Computed values

HSEsol predicts that Sc replacing Si in alpha-quartz silica (lowest-energy structure taken separately for each charge) (remark: the supercell may bias an open shell's anisotropy; not checked against measurements) has a slope of the formation energy with tensile biaxial strain in the (001) plane (charge 0) of -92 meV/%, a slope of the formation energy with tensile strain under uniaxial stress along [100] (charge 0, minimum over orientations) of -67 meV/% and a slope of the formation energy with tensile strain under uniaxial stress along [100] (charge 0, maximum over orientations) of 12 meV/%.